[SCAN+rVV10] V6Mo3MnCr2 in Cmmm: density of states within about 0.4 eV of the Fermi level = 0.752 states/eV per atom
[r2SCAN+SOC] SrAgGe3 in Fmm2: density of states within about 0.4 eV of the Fermi level = 0.261 states/eV per atom
[LAK] Mg4Pd3AuAl2 in C2: density of states within about 0.4 eV of the Fermi level = 0.333 states/eV per atom
[DFT-PBEsol] Zr4Hf3TiGe4 in I-42m: density of states within about 0.4 eV of the Fermi level = 0.713 states/eV per atom, shear modulus (Hill average) = 58.61 GPa, Young's modulus (Hill average) = 153.0 GPa, elastic constant C11 = 232.5 GPa, elastic constant C12 = 61.67 GPa, elastic constant C13 = 78.61 GPa
[optB88-vdW] Ba3Ti2S7 in I4/mmm, same cell size and shape as Ba3Hf2S7: density of states within about 0.4 eV of the Fermi level = 0.260 states/eV per atom
[HISS+SOC] W2Mo2Si7Ge in I4mm, under 3 GPa pressure: density of states within about 0.4 eV of the Fermi level = 0.056 states/eV per atom
[DFT-HSE06] Si6C4SnGe in Cm: density of states within about 0.4 eV of the Fermi level = 0.070 states/eV per atom, energy of mixing from Si3C2Sn and Si3C2Ge in the P3m1 structure = 2.389 meV/atom
[MS-PBEl] SnZr3STe7 in P3m1: density of states within about 0.4 eV of the Fermi level = 0.293 states/eV per atom
[DFT-HSE06] NbW2B6 in R-3m: density of states within about 0.4 eV of the Fermi level = 0.279 states/eV per atom
[MS-PBEl] Hf3ZrV2N6 in P-6m2: density of states within about 0.4 eV of the Fermi level = 0.477 states/eV per atom
[mBEEF] Pb6S5 in C2/m: density of states within about 0.4 eV of the Fermi level = 0.135 states/eV per atom
[WC] BaSrPd2Ge6 in Amm2: density of states within about 0.4 eV of the Fermi level = 0.339 states/eV per atom
[HLE17] Ga5AlPSb5 in P3m1, same cell size and shape as Ga5AlPAs5: density of states within about 0.4 eV of the Fermi level = 0.032 states/eV per atom
[DFT (LDA)] ordered AuTe0.5S0.5 in Cmc21: density of states within about 0.4 eV of the Fermi level = 0.231 states/eV per atom
[OFR2] WHfSe3Te in P3m1, same cell size and shape as WTiSe3Te: density of states within about 0.4 eV of the Fermi level = 0.382 states/eV per atom
[BEEF-vdW] FeIr3 in P4/mmm, ε_biax = +2.25% in the (001) plane: density of states within about 0.4 eV of the Fermi level = 1.133 states/eV per atom, largest spin moment on one atom = 2.811 μB, energy relative to the unstrained cell = 17.87 meV/atom, mean in-plane stress, positive in tension = 8.636 GPa